Calculated properties

When dichlorodimethylsilane adsorbed on amorphous Al2O3 with 7.2 OH per nm² (1.11 nm² cell, gas at 10 Pa) is calculated with transition-state theory on optB88-vdW//r²SCAN+rVV10 (remark: not checked against measurements; one patch of a glass that a learned potential made; the slab has a lower form), the log10 of the equilibrium fractional coverage by the intact molecule at 250 °C, ignoring reactions is -5.0.

When tetrakis(dimethylamido)hafnium adsorbed on a full inhibitor layer of acetic acid (bound by AcOH + OH* → C2H3O2* + H2O; 3.8 per nm²), less one molecule per cell, on model Ru native oxide: disordered RuO2 overlayer on Ru(0001), 3.8 OH per nm² (surface cell area 1.57 nm², p = 10 Pa) is calculated with transition-state theory on r²SCAN+rVV10 (remark: not checked against measurements; a better pose may have been missed; one patch of a glass that a learned potential made; the reference layer relaxed to a lower form; with estimated vibrations), the log10 of the equilibrium fractional coverage by the intact molecule at 250 °C, ignoring reactions is -5.4.

When H2 adsorbed on amorphous SiO2 at a coverage of 4.1 OH/nm² after conversion of one O-H* site to O-Ru(CO)3(tmm·H)* by Ru(tmm)(CO)3 with no gaseous byproduct (surface cell area 1.45 nm², p = 10 Pa) is calculated with transition-state theory on rev-vdW-DF2//r²SCAN+rVV10 (remark: not checked against measurements; one patch of a glass that a learned potential made; the slab has a lower form), the log10 of the equilibrium fractional coverage by the intact molecule at 250 °C, ignoring reactions is -8.2.

We ran transition-state theory on rev-vdW-DF2//r²SCAN+rVV10 on MoO2Cl2 adsorbed on a full inhibitor layer of (dimethylamino)trimethylsilane (bound by SiMe3(NMe2) + H* → SiC3H9* + C2H7N; 2.5 per nm²), less one molecule per cell, on amorphous Si2N2O (1.7 NH2/nm², 3.4 OH/nm², 3.4 NH/nm²) (surface cell area 1.18 nm², p = 10 Pa) (remark: not checked against measurements; one patch of a glass that a learned potential made; the slab has a lower form; with estimated vibrations) and found that its log10 of the equilibrium fractional coverage by the intact molecule at 400 °C, ignoring reactions is -8.3.

We ran transition-state theory on rev-vdW-DF2//r²SCAN+rVV10 on tetrakis(dimethylamido)hafnium adsorbed on (-111) facet of monoclinic HfO2 bearing 2.3 terminal and 2.3 bridging hydroxyl (OH) groups per square nanometer (surface cell area 1.31 nm², p = 10 Pa) (remark: not checked against measurements) and found that its log10 of the equilibrium fractional coverage by the intact molecule at 250 °C, ignoring reactions is -0.2.

We ran transition-state theory on HSE06-D3(BJ)//r²SCAN+rVV10 on tricarbonyl(trimethylenemethane)ruthenium adsorbed on a full inhibitor layer of (dimethylamino)trimethylsilane (bound by SiMe3(NMe2) + H* → SiC3H9* + C2H7N; 2.7 per nm²), less one molecule per cell, on amorphous MoO3 with 4.1 OH per nm² (a model of molybdenum's native oxide) (1.46 nm² cell, gas at 10 Pa) (remark: not checked against measurements; a structure isn't fully relaxed; one patch of a glass that a learned potential made; with estimated vibrations) and found that its log10 of the equilibrium fractional coverage by the intact molecule at 250 °C, ignoring reactions is -6.9.

When H2 adsorbed on a full inhibitor layer of butylphosphonic acid (bound by BuPO3H2 + OH* → PC4H10O3* + H2O; 3.4 per nm²) on a-TiO2 with a surface OH coverage of 4.1 per nm² (surface cell area 1.46 nm², p = 10 Pa) is calculated with transition-state theory on rev-vdW-DF2//r²SCAN+rVV10 (remark: r2SCAN+rVV10 missed its lab check on layers' densities and losses; one patch of a glass that a learned potential made), the log10 of the equilibrium fractional coverage by the intact molecule at 250 °C, ignoring reactions is -6.8.

We ran transition-state theory on r²SCAN+rVV10 on dicarbonyl(methylcyclopentadienyl)(nitrosyl)molybdenum adsorbed on hydroxylated monoclinic ZrO2(-111), with 4.5 bridging OH per nm² (1.33 nm² cell, gas at 10 Pa) (remark: not checked against measurements) and found that its log10 of the equilibrium fractional coverage by the intact molecule at 250 °C, ignoring reactions is -5.4.

When butyltrihydroxysilane adsorbed on clean W(110) (surface cell area 1.13 nm², p = 10 Pa) is calculated with transition-state theory on r²SCAN+rVV10 (remark: the adsorbed molecule has a nearly broken bond), the log10 of the equilibrium fractional coverage by the intact molecule at 250 °C, ignoring reactions is 0.0.

We ran transition-state theory on ωB97M-V//r²SCAN+rVV10 on HfCl4 adsorbed on a full inhibitor layer of (dimethylamino)trimethylsilane (bound by SiMe3(NMe2) + H* → SiC3H9* + C2H7N; 2.0 per nm²), less one molecule per cell, on β-Si3N4(0001) surface with OH and NH densities of 6.0 and 6.0 nm⁻², respectively (surface cell area 1.50 nm², p = 10 Pa) (remark: not checked against measurements; the slab has a lower form; with estimated vibrations) and found that its log10 of the equilibrium fractional coverage by the intact molecule at 250 °C, ignoring reactions is 0.0.

When MoCl5 adsorbed on a full inhibitor layer of butylphosphonic acid (bound by BuPO3H2 → PC4H10O3* + H*; 3.8 per nm²) on bare C54-phase TiSi2(001) (surface cell area 1.57 nm², p = 10 Pa) is calculated with transition-state theory on r²SCAN+rVV10 (remark: not checked against measurements; each molecule is taken to wait as the bound ion; the adsorbed precursor is ionized, so this holds only at about one per cell; the slab has a lower form; with estimated vibrations), the log10 of the equilibrium fractional coverage by the intact molecule at 400 °C, ignoring reactions is 0.0.

We ran transition-state theory on HSE06-D3(BJ)//r²SCAN+rVV10 on H2 adsorbed on a full inhibitor layer of trimethoxy(propyl)silane (bound by Si(nPr)(OMe)3 + H* → SiC5H13O2* + CH4O; 1.6 per nm²) on a-Ta2O5 with a surface OH coverage of 4.7 per nm² (surface cell area 1.27 nm², p = 10 Pa) (remark: r2SCAN+rVV10 missed its lab check on layers' densities and losses; one patch of a glass that a learned potential made; the slab has a lower form) and found that its log10 of the equilibrium fractional coverage by the intact molecule at 250 °C, ignoring reactions is -8.2.

When tricarbonyl(trimethylenemethane)ruthenium adsorbed on a full inhibitor layer of pyridine (bound by pyridine → C5H4N* + ½ H2; 4.6 per nm²) on bare Mo(110) (1.54 nm² cell, gas at 10 Pa) is calculated with transition-state theory on r²SCAN+rVV10 (remark: not checked against measurements; with estimated vibrations), the log10 of the equilibrium fractional coverage by the intact molecule at 250 °C, ignoring reactions is -9.6.

When bis(cyclopentadienyl)dihydridomolybdenum adsorbed on AlN(0001), with NH2 on three in four of the top Al atoms and NH3 on the rest (1.00 nm² cell, gas at 10 Pa) is calculated with transition-state theory on optB88-vdW//r²SCAN+rVV10 (remark: not checked against measurements; the polar slab has an unscreened field), the log10 of the equilibrium fractional coverage by the intact molecule at 250 °C, ignoring reactions is -6.1.

When methoxo(methyl)bis(methylcyclopentadienyl)hafnium adsorbed on a full inhibitor layer of aniline (bound by aniline → C6H6N* + ½ H2; 5.4 per nm²) on clean Cu(111) (surface cell area 1.48 nm², p = 10 Pa) is calculated with transition-state theory on rev-vdW-DF2//r²SCAN+rVV10 (remark: not checked against measurements; with estimated vibrations), the log10 of the equilibrium fractional coverage by the intact molecule at 250 °C, ignoring reactions is -10.5.

We ran transition-state theory on HSE06-D3(BJ)//r²SCAN+rVV10 on HfCl4 adsorbed on a full inhibitor layer of acetic acid (bound by AcOH + OH* → C2H3O2* + H2O; 3.4 per nm²), less one molecule per cell, on model native oxide of W: a-WO3, 4.1 OH nm⁻² (surface cell area 1.46 nm², p = 10 Pa) (remark: not checked against measurements; a structure isn't fully relaxed; one patch of a glass that a learned potential made; with estimated vibrations) and found that its log10 of the equilibrium fractional coverage by the intact molecule at 250 °C, ignoring reactions is -0.1.

When tricarbonyl(1,3-cyclohexadiene)ruthenium adsorbed on a full inhibitor layer of butylphosphonic acid (bound by BuPO3H2 → PC4H10O3* + ½ H2; 5.6 per nm²) on pristine (100) surface of TiN (surface cell area 1.78 nm², p = 10 Pa) is calculated with transition-state theory on rev-vdW-DF2//r²SCAN+rVV10 (remark: not checked against measurements; its electronic state is in doubt; with estimated vibrations), the log10 of the equilibrium fractional coverage by the intact molecule at 250 °C, ignoring reactions is -11.9.

When (dimethylamino)trimethylsilane adsorbed on clean Pt(111) (surface cell area 1.07 nm², p = 10 Pa) is calculated with transition-state theory on r²SCAN+rVV10 (remark: its electronic state is in doubt), the log10 of the equilibrium fractional coverage by the intact molecule at 250 °C, ignoring reactions is -0.3.